According to HSE06 (partly with r2SCAN force constants) + T-matrix and Boltzmann transport, Si(i) in zinc-blende aluminum monophosphide (F-43m, no. 216) (q = +2, defect density 1×10²⁰ cm⁻³, without phonon-carrier scattering) (remark: the same calculation in r2SCAN missed its lab check on dopants that give free carriers; the defect's scattering is probably a little low; rough, as an atom is too loosely held to be harmonic) has a κ_lat at 300 K with defect-induced IFC changes alone (defect mass set to zero) of 35.7 W/m·K.

According to PBEsol (partly with r2SCAN force constants) + T-matrix and Boltzmann transport, P on Sb's site in AlSb (F-43m) (neutral, 1e20 defects/cm³) (remark: the same calculation in r2SCAN missed its lab check) has a phonon thermal conductivity at 300 K with mean free paths limited to 20 nm by boundary scattering of 3.81 W/m·K, a phonon thermal conductivity at 300 K with mean free paths limited to 100 nm by boundary scattering of 7.69 W/m·K and a phonon thermal conductivity at 300 K with mean free paths limited to 1000 nm by boundary scattering of 15.3 W/m·K.

According to HSE06 (partly with r2SCAN force constants) + T-matrix and Boltzmann transport, S on C's site in 4H-SiC (P63mc) (4H polytype, hexagonal (h) C site, charge +2, no free-carrier scattering, 1e20 defects/cm³, averaged over directions) (remark: the same calculation in r2SCAN missed its lab check on dopants that give free carriers) has a LTC at 300 K with the defect modelled solely by its mass difference ΔM of 372 W/m·K.

At the r2SCAN + T-matrix and Boltzmann transport level, Fe(Ga) in ZnInGaO4 (IGZO) (R3m, no. 160) (orientationally averaged, ordered configuration, 1×10²⁰ cm⁻³ defects in the +1 charge state with 4 unpaired electrons each, without scattering by free carriers) (remark: this method missed its lab check on dopants that give free carriers; the defect's scattering is probably a little low; leaves out scattering by the defect's spin or reorientation; the change in the bonds probably reaches beyond the atoms calculated; the real, disordered material conducts heat much less well) shows a lattice thermal conductivity κ_L at 300 K including only the force-constant perturbation of the defect of 23.8 W/m·K.